{"formula": "Sr5Ge2Sb", "sg": "Fmmm", "case": "neutral V_Ge, pure-element reservoirs, 32-atom supercell", "xc": "PET-OMat-S (machine-learned potential)", "E_form [eV]": 2.11}
{"formula": "Ba2Sr2Pd", "sg": "P4/mmm", "case": "neutral Ar interstitial, 30-atom cell, from the pure elements", "xc": "DFT (PBEsol)", "E_form [eV]": 1.25}